Computed values

Task: estimate the GFN1-xTB (tight binding) result for orthorhombic GeSi<sub>7</sub> (space group Amm2) (+1% uniaxial strain along [001], other dimensions held).
Answer: total energy per atom referenced to zero strain 0.842 meV/atom and uniaxial normal stress (compression negative) 1.217 GPa

Task: estimate the PET-OMat-S (machine-learned potential) result for tetragonal MoWO<sub>6</sub> (space group P4/n) (-2% uniaxial strain along [100]).
Answer: total energy per atom referenced to zero strain 2.494 meV/atom and uniaxial normal stress (compression negative) -2.850 GPa

Q: What does MACE-MPA-0 (machine-learned potential) give for tetragonal Sn<sub>3</sub>PbBa<sub>2</sub>O<sub>9</sub> (space group P4/mmm) (+2% uniaxial strain along [100])?
A: The total energy per atom referenced to zero strain is 3.421 meV/atom and the uniaxial normal stress (compression negative) is 3.707 GPa.

Q: What does PET-OMAD-S (machine-learned potential) give for La2NP (space group R-3m) (-1% biaxial strain in the (0001) plane)?
A: The total energy per atom referenced to zero strain is 1.419 meV/atom and the mean in-plane stress (negative in compression) is -1.060 GPa.

Q: What does LDA give for tetragonal AlInP<sub>2</sub> (space group P-4m2) (+1.6% uniaxial strain along [001])?
A: The total energy per atom referenced to zero strain is 1.246 meV/atom and the uniaxial normal stress (compression negative) is 1.147 GPa.

Task: estimate the PBEsol result for hexagonal Au<sub>5</sub>Ba (space group P6/mmm) (+4.5% uniaxial strain along [1-100]).
Answer: total energy per atom referenced to zero strain 4.860 meV/atom and uniaxial normal stress (compression negative) 1.906 GPa

Task: estimate the LDA result for zinc-blende AlP (space group F-43m) (-1% biaxial strain in the (110) plane).
Answer: total energy per atom referenced to zero strain 2.323 meV/atom and mean in-plane stress (negative in compression) -1.819 GPa

Q: What does PET-OMat-S+D3(BJ) (machine-learned potential) give for trigonal Se (space group P3<sub>1</sub>21) (+3% biaxial strain in the (0001) plane)?
A: The total energy per atom referenced to zero strain is 4.108 meV/atom and the mean in-plane stress (negative in compression) is 0.844 GPa.